{"formula": "tantalum diboride/gallium arsenide (001) contact", "xc": "r2SCAN with HSE06 band edges", "remark": "this method failed a lab check: a barrier's change between two contacts on one III–V crystal; this method failed a lab check: a barrier's change between two nitrides or other such compounds on Si or Ge", "n-type Schottky barrier [eV]": 0.56, "p-type Schottky barrier [eV]": 0.67}
{"formula": "tetragonal copper aluminum diselenide (110) on tetragonal AlInP2 (100) [zincblende (110)]", "xc": "r2SCAN+rVV10", "remark": "not checked against measurements", "barrier height for holes going from CuAlSe2 to AlInP2 [eV]": 0.29, "barrier height for electrons going from AlInP2 to CuAlSe2 [eV]": 0.01}
{"formula": "iridium oxide (100)–scandium (0001) interface", "xc": "r2SCAN+rVV10", "remark": "the interface didn't stay intact; this method failed its lab check", "reversible work per unit area to separate the interface into two free surfaces [J m-2]": 11.53, "work of adhesion (lesser of the work of separation and twice the metal surface energy) [J m-2]": 3.00, "θc [deg]": 0}
{"formula": "zinc blende-structured silicon carbide (110)–sodium (110) interface", "xc": "r2SCAN+rVV10 with HSE06 band edges", "n-type Schottky barrier [eV]": 0.35}